First-principles data

At the r²SCAN level, ordered KTa0.5Nb0.5O3 in #99 (+2% biaxial strain in the (001) plane) shows a mean atomic volume of 13 Å³ per atom. According to HSE, a sheet of GeHgS2 (on the lattice of HgGeSe2) (remark: doubtful) has an ionization potential (IP) of 6.4 eV.